## rutile SnO2 [P42/mnm], N on O's site next to N on O's site, charge -1, spin 1/2, about Cs symmetry
r2SCAN on HSE06 geometries results
total net spin on nitrogen atoms: 0.96 electrons
total net spin on oxygen atoms: 0.06 electrons
total net spin on tin atoms: -0.02 electrons